Calculated properties

Within HSE12+SOC, trigonal Li2ThBi2 (P-3m1, #164) (pressurized to 2 GPa) (remark: doubtful: the gap is so narrow that the bands may be crossed or inverted) is found to have a theoretical Eg (direct) of 0.731 eV.
triclinic As4TeO7 (P-1, #2) was studied in r2SCAN+D4, where its theoretical Eg (direct) equals 1.895 eV.
trigonal cobalt(III) chloride (P-31m, #162) was studied in HSE06 hybrid DFT, where its theoretical Eg (direct) equals 3.189 eV and its 50th-percentile optical transition energy equals 6.276 eV.
monoclinic ordered CrGaSe0.5S2.5 (Cm, #8) (AFM, alternating (001) planes) was studied in DFT-LDA, where its theoretical Eg (direct) equals 0.756 eV.
Within DFT (PBEsol), rhombohedral Hf3SnO8 (R-3m, #166) (pressurized to 15 GPa) is found to have a theoretical Eg (direct) of 3.290 eV.
Within r2SCANh, SnBi2HfO6 (R3) is found to have a theoretical Eg (direct) of 2.895 eV.
Within HSE06 hybrid DFT, rhombohedral Ge3AsO4F3 (R3, #146) (pressurized to 4 GPa) is found to have a theoretical Eg (direct) of 4.862 eV.
Within GW (G₀W₀@HSE06), β-acetonitrile (C2H3N) is found to have a theoretical Eg (direct) of 11.38 eV.